monoclinic BiPbSnSbO₄Cl₂ (space group Cm), 2/2 superlattice; r²SCAN; effective mass of electrons 0.39 m0
orthorhombic WMoSn₂O₈ (space group Pmm2), 2/2 superlattice; r²SCAN; D(E) averaged from about 0.4 eV below to about 0.4 eV above EF 0.568 states/eV per atom
Hf6FeSe2 (space group P-62m); HSE; E_form -0.5 eV atom⁻¹
tetragonal CuV₅ (space group P4/mmm); vdW-DF2 (remark: doubtful: it includes the strain energy of another functional's geometry); E_form 0.1 eV atom⁻¹